Relaxed structures from a DFT study of interstitial H near the interface of HfO2 on GaN(0001)

They can include metastable forms and reference structures, such as a clean host or a free molecule. Learned potentials proposed many of the starting structures, and made any amorphous part.

A periodic cell (Ga75H5Hf36N75O73, charge +1), relaxed in r2SCAN:
264
Lattice="11.4785 0 0 -0.4415 11.47 0 0.3635 -0.1144 23.3649" pbc="T T T"
N 8.993 2.59 0.009
N 1.879 7.003 0.047
N 10.26 7.853 0.039
N 1.001 10.228 0.106
N 6.75 0.342 0.245
N 0.542 1.549 0.242
N 2.666 3.899 0.211
N 11.098 4.695 0.23
N 8.067 5.602 0.248
N 7.036 8.632 0.202
N 5.016 6.407 0.256
N 4.202 9.33 0.264
N 9.362 10.905 0.327
N 3.698 0.933 0.411
Ga 4.473 4.571 0.722
Ga 0.589 8.383 0.655
Ga 8.847 9.063 0.726
Ga 8.541 0.815 0.83
Ga 7.595 3.765 0.767
Ga 1.392 5.266 0.804
Ga 9.886 6.106 0.82
Ga 2.806 10.551 0.792
Ga 2.252 2.141 0.936
Ga 10.779 2.862 0.937
Ga 3.582 7.562 0.898
Ga 5.876 10.013 0.938
Ga 5.396 1.579 0.986
Ga 6.719 6.869 0.979
Ga -0.317 11.326 1.042
N 7.618 3.788 2.73
N 4.513 4.541 2.716
N 0.553 8.361 2.676
N 8.924 9.118 2.72
N 8.519 0.751 2.775
N 10.71 2.984 2.838
N 1.426 5.298 2.759
N 9.829 6.08 2.761
N 3.613 7.595 2.824
N 2.763 10.637 2.776
N 5.411 1.519 2.872
N 2.3 2.223 2.857
N 6.739 6.84 2.876
N 5.868 9.939 2.86
N -0.337 11.385 2.918
Ga 3.631 0.944 3.449
Ga 8.929 2.519 3.449
Ga 5.847 3.322 3.429
Ga 2.758 4.032 3.407
Ga 11.148 4.8 3.416
Ga 8.076 5.563 3.435
Ga 4.944 6.315 3.419
Ga 1.839 7.087 3.408
Ga 10.271 7.877 3.377
Ga 4.088 9.386 3.432
Ga 1.02 10.098 3.44
Ga 9.348 10.886 3.439
Ga 6.759 0.244 3.461
Ga 0.548 1.716 3.504
Ga 7.188 8.639 3.452
N 10.259 7.872 5.34
N 6.746 0.224 5.387
N 3.64 0.973 5.381
N 0.541 1.748 5.423
N 8.937 2.517 5.387
N 5.851 3.298 5.365
N 2.755 4.046 5.362
N 11.14 4.809 5.366
N 8.061 5.571 5.375
N 4.955 6.336 5.364
N 1.854 7.097 5.36
N 7.176 8.632 5.388
N 4.084 9.388 5.379
N 0.994 10.141 5.384
N 9.364 10.913 5.374
Ga 8.504 0.725 6.027
Ga 5.413 1.498 5.984
Ga 2.321 2.258 6.005
Ga 10.703 3.037 6.036
Ga 7.615 3.795 6.016
Ga 4.519 4.562 6.003
Ga 1.425 5.317 6.008
Ga 9.825 6.094 6.006
Ga 6.72 6.849 6.008
Ga 3.625 7.606 5.999
Ga 0.536 8.364 6.016
Ga 8.937 9.135 6.026
Ga 5.849 9.904 6.014
Ga 2.76 10.659 6.013
Ga -0.344 11.421 6.008
N 11.572 -0.016 7.949
N 5.423 1.486 7.912
N 2.324 2.264 7.944
N 4.528 4.562 7.941
N 8.506 0.721 7.961
N 10.713 3.05 7.991
N 7.617 3.794 7.952
N 1.422 5.326 7.965
N 9.813 6.102 7.96
N 6.711 6.86 7.96
N 3.618 7.609 7.952
N 0.528 8.378 7.962
N 8.929 9.155 7.965
N 5.84 9.904 7.955
N 2.755 10.679 7.951
Ga 5.84 3.259 8.547
Ga 6.733 0.215 8.584
Ga 3.668 1 8.559
Ga 0.568 1.755 8.596
Ga 8.936 2.504 8.569
Ga 2.766 4.047 8.558
Ga 11.134 4.849 8.623
Ga 8.04 5.589 8.578
Ga 4.943 6.346 8.602
Ga 1.857 7.114 8.598
Ga 10.233 7.888 8.62
Ga 7.169 8.646 8.618
Ga 4.073 9.394 8.577
Ga 0.976 10.181 8.55
Ga 9.387 10.926 8.632
N 6.751 0.2 10.52
N 3.7 1.018 10.491
N 8.939 2.497 10.511
N 5.841 3.23 10.469
N 2.793 4.048 10.491
N 8.018 5.584 10.522
N 4.044 9.402 10.52
N 0.966 10.209 10.475
N 0.592 1.786 10.565
N 11.135 4.878 10.62
N 4.912 6.35 10.569
N 1.826 7.122 10.572
N 10.215 7.912 10.56
N 7.158 8.659 10.562
N 9.407 10.942 10.58
Ga 7.589 3.772 11.028
Ga 2.4 2.275 11.13
Ga 10.692 3.057 11.066
Ga 4.564 4.517 11.125
Ga 1.489 5.291 11.126
Ga 6.708 6.883 11.138
Ga 0.495 8.458 11.079
Ga 2.737 10.714 11.052
Ga 11.602 -0.006 11.208
Ga 8.499 0.706 11.161
Ga 5.464 1.466 11.208
Ga 9.746 6.153 11.232
Ga 3.585 7.65 11.189
Ga 5.801 9.918 11.177
Ga 8.908 9.174 11.33
O 2.463 11.063 12.818
O 10.603 2.941 12.917
O 7.482 3.638 12.859
O 4.817 4.188 12.947
O 0.614 8.647 12.948
H 8.849 9.309 12.878
O 8.382 0.725 13.036
O 5.518 1.086 13.04
O 2.517 2.412 13.017
O 2.018 5.3 12.954
O 9.337 6.474 12.985
O 6.46 6.86 12.985
O 5.615 9.874 13.009
O 0.319 0.125 13.074
O 3.375 7.853 13.077
Hf 0.638 1.988 13.935
Hf 1.486 7.071 13.905
Hf 8.844 2.596 14.044
Hf 3.882 0.808 14.14
Hf 6.524 5.06 14.069
Hf 5.139 7.987 14.147
Hf 3.339 4.391 14.311
Hf 1.136 10.26 14.254
Hf 6.669 11.238 14.352
O 4.701 5.992 14.586
O 11.385 6.062 14.765
O 8.704 4.427 14.858
Hf 9.362 6.357 14.898
O 6.635 9.194 14.988
O 1.893 0.872 15.119
O 3.01 10.434 15.081
O 10.42 1.725 15.187
O 1.345 3.468 15.208
O 7.502 1.718 15.261
O 3.98 2.572 15.334
O 1.299 8.425 15.408
O 2.369 5.958 15.454
O 5.454 0.326 15.606
O 7.335 6.495 15.582
O 11.194 10.343 15.728
O 6.046 4.134 15.79
O 8.311 10.866 15.931
O 4.255 8.314 16.038
O 9.605 8.088 16.219
Hf 0.666 5.007 16.432
Hf 5.989 2.25 16.541
Hf 10.481 0.279 16.59
H 9.414 4.551 16.588
Hf 7.667 8.99 16.629
O 9.938 5.346 16.818
Hf 3.994 10.279 16.827
Hf 2.462 2.143 16.854
Hf 11.397 8.675 16.98
Hf 3.006 7.12 17.056
O 0.575 1.494 17.346
O 2.419 4.237 17.3
O 4.566 5.782 17.325
Hf 6.609 5.51 17.378
O 0.801 6.8 17.444
O 5.971 10.02 17.359
O 3.404 0.457 17.561
O 7.518 3.489 17.615
O 2.321 9.078 17.72
O 4.449 2.683 17.923
O 6.893 7.53 17.916
O 11.506 4.123 18.223
O 10.698 10.197 18.203
O 6.693 1.102 18.276
O 9.752 1.14 18.386
O 8.118 9.724 18.666
Hf 3.776 4.444 18.759
Hf 8.177 2.3 19.002
Hf 10.147 5.457 19.012
O 8.216 5.674 18.951
O 2.197 2.274 19.117
Hf 11.597 2.31 19.147
O 3.188 7.013 19.108
O 4.243 10.367 19.075
O 5.753 4.927 19.243
O 10.099 7.484 19.202
Hf 6.282 10.671 19.228
Hf 3.822 1.023 19.584
Hf 7.877 7.681 19.663
Hf 2.773 9.085 19.682
O 9.791 3.405 19.903
Hf 9.646 10.639 19.863
O 2.212 4.875 20.164
O 2.018 10.869 20.186
O 4.413 3.051 20.442
O 8.251 0.362 20.486
O 11.247 0.795 20.546
O 6.377 9.017 20.481
O 7.305 3.019 20.748
O 1.23 7.924 20.693
O 5.561 0.513 20.782
O 8.983 8.89 20.966
Hf 5.995 4.612 21.125
O 10.426 5.736 21.101
O 11.124 9.931 21.149
O 0.627 3.151 21.183
O 6.886 6.513 21.175
Hf 2.694 6.569 21.198
Hf 10.755 7.917 21.224
O 3.916 8.169 21.198
O 2.825 1.379 21.475
Hf 2.707 3.396 21.499
O 4.164 5.21 21.618
Hf 1.284 0.037 21.715
Hf 6.998 1.284 21.784
Hf 10.454 3.846 21.862
Hf 5.758 8.059 22.114
H 8.321 5.718 22.621
H 9.802 10.789 22.677
H 4.03 0.895 22.758
N 6.207 3.144 23.361

A periodic cell (Ga75H5Hf36N75O73, charge +1), relaxed in r2SCAN:
264
Lattice="11.4785 0 0 -0.4415 11.47 0 0.3635 -0.1144 23.3649" pbc="T T T"
N 6.713 0.399 0.088
N 8.973 2.567 0.138
N 5.767 3.332 0.105
N 2.574 3.937 0.146
N 4.898 6.363 0.116
N 1.823 6.992 0.117
N 10.233 7.842 0.063
N 0.989 10.221 0.088
N 0.57 1.56 0.198
N 10.999 4.684 0.186
N 6.992 8.616 0.193
N 4.161 9.323 0.206
N 8.012 5.598 0.274
N 9.327 10.9 0.315
N 3.673 0.94 0.399
Ga 4.384 4.546 0.726
Ga 0.536 8.399 0.682
Ga 8.809 9.053 0.71
Ga 8.476 0.808 0.796
Ga 7.528 3.758 0.799
Ga 1.272 5.234 0.819
Ga 9.838 6.083 0.822
Ga 5.834 10.059 0.843
Ga 2.793 10.562 0.772
Ga 5.392 1.594 0.903
Ga 2.248 2.157 0.923
Ga 10.764 2.875 0.888
Ga 6.632 6.837 0.938
Ga 3.556 7.581 0.88
Ga -0.343 11.356 0.985
N 4.448 4.56 2.725
N 0.51 8.375 2.689
N 8.881 9.12 2.712
N 8.469 0.743 2.759
N 5.382 1.522 2.829
N 10.683 2.984 2.828
N 7.577 3.797 2.765
N 1.364 5.303 2.772
N 9.78 6.085 2.777
N 6.667 6.841 2.843
N 3.576 7.605 2.808
N 5.825 9.96 2.796
N 2.725 10.646 2.762
N 2.27 2.237 2.851
N -0.375 11.394 2.881
Ga 6.715 0.254 3.44
Ga 3.612 0.957 3.419
Ga 8.899 2.516 3.421
Ga 5.797 3.321 3.406
Ga 2.704 4.044 3.41
Ga 11.088 4.793 3.421
Ga 8.021 5.575 3.428
Ga 4.89 6.321 3.425
Ga 1.797 7.094 3.395
Ga 10.222 7.881 3.375
Ga 7.132 8.651 3.406
Ga 4.057 9.401 3.403
Ga 0.98 10.119 3.424
Ga 9.309 10.894 3.413
Ga 0.51 1.722 3.483
N 10.217 7.883 5.348
N 6.708 0.234 5.382
N 3.609 0.983 5.369
N 0.501 1.752 5.416
N 8.9 2.521 5.382
N 5.809 3.307 5.359
N 2.711 4.059 5.369
N 11.093 4.813 5.382
N 8.014 5.589 5.38
N 4.913 6.35 5.373
N 1.816 7.109 5.358
N 7.134 8.645 5.364
N 4.051 9.4 5.361
N 0.956 10.154 5.379
N 9.327 10.923 5.368
Ga 8.468 0.735 6.023
Ga 5.379 1.51 5.977
Ga 2.281 2.264 5.984
Ga 10.66 3.035 6.033
Ga 7.578 3.802 5.999
Ga 4.481 4.57 5.994
Ga 1.382 5.329 6.001
Ga 9.78 6.105 6.005
Ga 6.681 6.869 6.002
Ga 3.585 7.625 5.991
Ga 0.496 8.378 6.008
Ga 8.893 9.148 6.017
Ga 5.813 9.917 6
Ga 2.726 10.67 5.996
Ga 11.095 11.428 6.002
N 5.393 1.508 7.922
N 2.281 2.275 7.929
N 4.497 4.577 7.941
N 2.724 10.688 7.946
N 11.536 -0.011 7.957
N 8.473 0.736 7.979
N 10.67 3.048 8.008
N 7.591 3.806 7.952
N 1.385 5.339 7.968
N 9.775 6.112 7.971
N 6.678 6.885 7.966
N 3.583 7.634 7.955
N 0.49 8.391 7.966
N 8.893 9.169 7.976
N 5.811 9.922 7.952
Ga 3.625 1.017 8.533
Ga 5.819 3.287 8.546
Ga 2.732 4.053 8.535
Ga 6.698 0.228 8.589
Ga 0.535 1.758 8.593
Ga 8.892 2.517 8.596
Ga 11.096 4.85 8.612
Ga 7.999 5.603 8.576
Ga 4.909 6.365 8.587
Ga 1.822 7.13 8.586
Ga 10.197 7.897 8.624
Ga 7.131 8.671 8.63
Ga 4.052 9.417 8.581
Ga 0.946 10.191 8.552
Ga 9.353 10.938 8.645
N 6.71 0.227 10.541
N 3.651 1.044 10.461
N 5.833 3.284 10.483
N 2.762 4.052 10.474
N 7.975 5.609 10.529
N 4.041 9.435 10.54
N 0.946 10.215 10.489
N 0.568 1.782 10.574
N 8.892 2.512 10.581
N 11.103 4.867 10.622
N 4.881 6.375 10.559
N 1.799 7.134 10.571
N 10.188 7.909 10.583
N 7.121 8.697 10.588
N 9.377 10.956 10.617
Ga 2.72 10.743 11.041
Ga 2.367 2.291 11.136
Ga 10.68 3.046 11.074
Ga 7.561 3.818 11.094
Ga 4.52 4.548 11.101
Ga 1.457 5.298 11.088
Ga 6.668 6.916 11.14
Ga 0.471 8.464 11.091
Ga 11.586 -0.006 11.239
Ga 8.449 0.7 11.188
Ga 5.405 1.517 11.159
Ga 9.716 6.14 11.221
Ga 3.564 7.676 11.168
Ga 8.882 9.177 11.345
Ga 5.78 9.963 11.25
O 2.538 11.092 12.824
O 10.608 2.837 12.94
O 4.746 4.242 12.939
O 1.998 5.273 12.914
H 8.854 9.258 12.899
O 5.398 1.345 12.969
O 2.485 2.456 13.047
O 7.566 3.779 13.004
O 9.296 6.235 13.001
O 6.397 6.938 12.989
O 0.624 8.634 12.967
O 0.366 0.089 13.107
O 8.321 0.694 13.131
O 3.37 7.906 13.05
O 5.651 9.986 13.121
Hf 8.857 2.544 13.936
Hf 1.517 7.045 13.86
Hf 0.669 1.917 14.02
Hf 6.307 5.143 14.08
Hf 3.948 0.861 14.155
Hf 5.116 8.1 14.153
Hf 1.3 10.215 14.245
Hf 3.225 4.314 14.284
O 4.63 6.096 14.613
Hf 6.88 11.096 14.602
O 11.42 6.053 14.716
Hf 9.39 6.166 14.898
O 6.831 9.025 14.954
O 1.924 0.823 15.149
O 3.154 10.462 15.105
O 10.458 1.704 15.34
O 1.385 3.428 15.254
O 9.274 4.09 15.253
O 3.954 2.577 15.44
O 2.362 5.848 15.419
O 1.553 8.338 15.392
O 5.597 0.433 15.534
O 7.443 6.235 15.532
O 7.811 1.778 15.602
O -0.089 10.191 15.714
O 6.048 4.082 15.769
O 8.549 10.745 15.852
O 4.354 8.4 16.092
O 9.712 8.032 16.177
Hf 0.594 5.007 16.399
Hf 7.835 8.888 16.647
Hf 10.729 0.109 16.655
Hf 5.881 2.233 16.717
Hf 3.034 7.118 16.923
Hf 4.185 10.388 16.858
Hf 2.506 2.214 17.009
Hf 9.149 2.816 16.966
O 10.024 5.784 17.008
H 9.88 6.775 17.025
Hf 0.16 8.661 17.043
O 6.231 10.176 17.135
O 4.54 5.737 17.263
Hf 6.562 5.406 17.432
O 0.902 6.752 17.39
O 0.762 1.329 17.505
O 2.197 4.286 17.492
O 3.537 0.527 17.651
O 7.425 3.4 17.672
O 10.959 3.736 17.675
O 6.977 7.441 17.845
O 2.157 9.019 17.765
O 9.743 1.236 18.087
O 4.38 2.888 18.062
O 10.715 10.132 18.18
O 6.052 0.917 18.335
O 8.201 9.599 18.643
O 4.431 9.825 18.849
Hf 3.636 4.753 18.895
O 8.215 5.599 18.975
O 3.137 6.814 19.003
Hf 10.113 5.356 19.067
Hf 11.563 2.267 19.233
O 10.156 7.426 19.227
Hf 6.36 10.591 19.179
O 2.237 2.514 19.331
O 5.719 4.9 19.254
Hf 4.257 1.183 19.604
Hf 7.905 7.588 19.69
Hf 2.854 8.92 19.667
O 9.946 3.446 19.821
Hf 9.627 10.51 19.917
O 11.373 0.613 20.339
O 2.31 10.713 20.309
O 8.318 0.169 20.443
O 1.685 4.987 20.383
O 6.423 8.899 20.407
O 5.66 0.065 20.733
O 5.495 2.521 20.663
O 1.287 7.806 20.762
O 9.006 8.802 20.998
Hf 6.144 4.433 21.131
O 3.977 4.724 21.08
O 3.96 7.914 21.142
O 10.155 5.736 21.167
O 6.91 6.471 21.189
O 11.178 9.844 21.159
O 0.315 2.936 21.307
O 7.88 3.37 21.344
Hf 10.776 7.813 21.25
O 2.972 1.433 21.405
Hf 2.622 6.453 21.417
Hf 7.031 1.341 21.509
Hf 2.259 3.304 21.491
Hf 1.443 -0.094 21.624
Hf 9.996 3.782 21.823
Hf 5.783 8.016 22.06
H 8.272 5.707 22.645
H 3.996 0.927 22.746
H 9.773 10.798 22.666

A periodic cell (Ga75H5Hf36N75O73, charge +1), relaxed in r2SCAN:
264
Lattice="11.4785 0 0 -0.4415 11.47 0 0.3635 -0.1144 23.3649" pbc="T T T"
N 8.947 2.602 0.043
N 5.781 3.343 0.047
N 6.71 0.41 0.073
N 2.563 3.946 0.101
N 10.983 4.719 0.114
N 4.901 6.357 0.076
N 1.821 7.006 0.08
N 10.229 7.875 0.112
N 0.979 10.238 0.108
N 0.547 1.574 0.166
N 8.017 5.622 0.237
N 6.993 8.625 0.181
N 4.164 9.328 0.203
N 9.313 10.92 0.331
N 3.666 0.953 0.37
Ga 4.375 4.54 0.707
Ga 0.553 8.415 0.706
Ga 8.472 0.845 0.775
Ga 10.728 2.906 0.81
Ga 7.541 3.776 0.769
Ga 1.269 5.249 0.785
Ga 9.837 6.096 0.822
Ga 8.797 9.08 0.754
Ga 5.835 10.071 0.841
Ga 2.789 10.574 0.767
Ga 5.387 1.604 0.882
Ga 2.235 2.173 0.891
Ga 6.636 6.845 0.933
Ga 3.542 7.578 0.865
Ga -0.354 11.373 1
N 8.469 0.76 2.742
N 7.577 3.807 2.736
N 4.449 4.559 2.699
N 1.362 5.306 2.743
N 0.515 8.378 2.698
N 8.879 9.128 2.731
N 5.38 1.531 2.804
N 2.267 2.243 2.822
N 10.678 2.997 2.773
N 9.78 6.09 2.767
N 6.668 6.845 2.832
N 3.579 7.602 2.791
N 5.829 9.965 2.79
N 2.729 10.651 2.754
N -0.375 11.406 2.887
Ga 6.716 0.264 3.431
Ga 3.61 0.966 3.409
Ga 8.904 2.53 3.41
Ga 5.802 3.325 3.396
Ga 2.701 4.045 3.398
Ga 11.089 4.793 3.411
Ga 8.023 5.577 3.427
Ga 4.891 6.319 3.421
Ga 1.8 7.091 3.397
Ga 10.226 7.882 3.385
Ga 7.128 8.653 3.42
Ga 4.059 9.402 3.398
Ga 0.983 10.127 3.429
Ga 9.306 10.91 3.419
Ga 0.504 1.743 3.466
N 5.817 3.305 5.347
N 6.712 0.234 5.369
N 3.612 0.983 5.357
N 0.505 1.758 5.402
N 8.909 2.526 5.37
N 2.716 4.057 5.357
N 11.099 4.813 5.371
N 8.021 5.586 5.374
N 4.92 6.343 5.367
N 1.82 7.102 5.356
N 10.222 7.876 5.35
N 7.138 8.638 5.37
N 4.055 9.394 5.353
N 0.959 10.15 5.38
N 9.331 10.921 5.368
Ga 8.472 0.737 6.019
Ga 5.383 1.508 5.977
Ga 2.286 2.261 5.988
Ga 10.668 3.039 6.041
Ga 7.584 3.801 6.006
Ga 4.487 4.562 5.998
Ga 1.385 5.323 6.01
Ga 9.787 6.098 6.02
Ga 6.688 6.859 6.013
Ga 3.59 7.618 5.995
Ga 0.499 8.37 6.02
Ga 8.902 9.143 6.025
Ga 5.817 9.916 6
Ga 2.732 10.667 5.993
Ga 11.101 11.433 6.002
N 5.404 1.498 7.918
N 2.296 2.263 7.934
N 4.509 4.561 7.944
N 5.817 9.914 7.947
N 2.731 10.675 7.938
N 11.549 -0.015 7.954
N 8.484 0.73 7.968
N 10.685 3.05 8.012
N 7.6 3.8 7.957
N 1.391 5.327 7.977
N 9.783 6.098 7.985
N 6.692 6.865 7.976
N 3.589 7.618 7.955
N 0.491 8.373 7.978
N 8.909 9.152 7.981
Ga 3.641 0.996 8.543
Ga 2.741 4.045 8.547
Ga 6.713 0.22 8.592
Ga 0.545 1.754 8.605
Ga 8.907 2.51 8.6
Ga 5.835 3.269 8.566
Ga 8.017 5.586 8.616
Ga 4.917 6.351 8.593
Ga 1.828 7.115 8.609
Ga 7.141 8.66 8.625
Ga 4.056 9.404 8.581
Ga 0.953 10.176 8.553
Ga 9.363 10.929 8.641
Ga 11.104 4.849 8.657
Ga 10.201 7.874 8.664
N 6.739 0.209 10.537
N 3.68 1.002 10.471
N 5.858 3.251 10.506
N 2.782 4.038 10.484
N 4.044 9.412 10.532
N 0.952 10.187 10.484
N 0.584 1.773 10.588
N 8.918 2.499 10.562
N 7.994 5.584 10.579
N 4.891 6.357 10.562
N 1.806 7.115 10.594
N 10.186 7.875 10.634
N 7.132 8.682 10.574
N 9.39 10.938 10.602
N 11.114 4.873 10.671
Ga 2.403 2.264 11.122
Ga 10.686 3.045 11.104
Ga 7.594 3.776 11.143
Ga 4.544 4.527 11.11
Ga 1.483 5.276 11.145
Ga 6.678 6.908 11.133
Ga 0.473 8.447 11.123
Ga 2.72 10.707 11.07
Ga 11.596 -0.031 11.222
Ga 8.481 0.699 11.198
Ga 5.433 1.479 11.193
Ga 3.573 7.658 11.177
Ga 5.786 9.943 11.227
Ga 9.707 6.123 11.368
Ga 8.883 9.173 11.351
O 4.833 4.234 12.939
H 8.825 9.265 12.903
O 2.509 10.986 12.855
O 5.462 1.21 13.007
O 2.589 2.367 13.009
O 10.624 2.888 12.954
O 7.649 3.728 13.043
O 2.092 5.268 12.957
O 6.415 6.954 12.979
O 0.61 8.627 13
O 0.367 0.049 13.084
O 8.398 0.689 13.102
O 3.372 7.893 13.062
O 5.629 9.943 13.084
O 9.242 6.194 13.169
Hf 0.712 1.903 13.901
Hf 1.549 7.058 13.877
Hf 6.445 5.151 14.024
Hf 3.913 0.783 14.133
Hf 8.923 2.502 14.128
Hf 5.117 8.086 14.16
Hf 3.39 4.353 14.349
Hf 1.185 10.203 14.342
Hf 6.818 11.167 14.502
O 4.713 6.087 14.596
O 11.448 6 14.685
O 6.776 9.056 14.973
O 1.91 0.83 15.14
Hf 9.465 6.164 15.107
O 10.565 1.61 15.181
O 1.475 3.403 15.156
O 3.036 10.417 15.159
O 7.588 1.66 15.411
O 3.997 2.5 15.422
O 2.427 5.934 15.416
O 5.505 0.315 15.546
O 9.244 4.024 15.466
O 1.394 8.286 15.487
O 7.462 6.197 15.576
O 5.958 4.093 15.689
O 11.297 10.226 15.84
O 8.465 10.802 15.901
O 4.283 8.397 16.1
O 9.66 7.984 16.214
Hf 0.728 4.938 16.27
Hf 5.939 2.202 16.616
Hf 7.8 8.953 16.638
Hf 10.622 0.252 16.65
Hf 2.502 2.188 16.943
Hf 4.144 10.379 16.852
Hf 2.957 7.177 16.995
O 10.188 5.508 17.134
Hf -0.045 8.626 17.184
O 6.167 10.128 17.205
O 2.471 4.291 17.268
Hf 6.471 5.443 17.325
O 4.527 5.835 17.266
O 0.921 6.601 17.546
O 0.822 1.208 17.551
O 7.318 3.451 17.618
Hf 9.273 3.586 17.56
O 3.519 0.531 17.67
O 11.586 3.73 17.75
O 6.905 7.48 17.829
O 2.033 8.973 17.858
O 9.81 1.658 18.018
H 8.93 6.061 18.007
O 4.437 2.863 18.056
O 10.573 10.227 18.22
O 6.057 0.92 18.335
O 8.328 5.658 18.676
O 8.146 9.589 18.686
Hf 3.708 4.703 18.803
O 4.362 9.89 18.888
Hf 11.188 5.665 19.097
O 3.137 6.806 19.079
O 10.504 7.585 19.066
Hf 11.597 2.248 19.17
Hf 6.322 10.592 19.182
O 2.278 2.652 19.326
O 5.751 4.943 19.262
Hf 4.295 1.227 19.536
O 10.086 3.814 19.571
Hf 7.82 7.582 19.658
Hf 2.81 8.981 19.708
Hf 9.593 10.503 19.959
O 1.411 5.12 20.243
O 8.311 0.199 20.426
O 11.329 0.618 20.358
O 6.372 8.869 20.403
O 2.237 10.734 20.369
O 5.495 2.562 20.665
O 5.657 0.109 20.752
O 1.253 7.843 20.78
O 8.989 8.704 20.927
O 3.807 4.718 20.988
Hf 6.123 4.438 21.143
O 10.269 5.882 21.069
O 0.227 2.967 21.24
O 7.915 3.463 21.212
O 6.927 6.455 21.153
O 3.922 7.945 21.187
Hf 2.608 6.472 21.342
O 11.09 9.898 21.275
O 2.905 1.49 21.398
Hf 2.196 3.317 21.43
Hf 10.773 7.892 21.355
Hf 7.028 1.361 21.504
Hf 1.384 -0.035 21.661
Hf 9.971 3.924 21.669
Hf 5.76 8.015 22.082
H 8.248 5.756 22.616
H 3.996 0.928 22.716
H 9.785 10.801 22.685
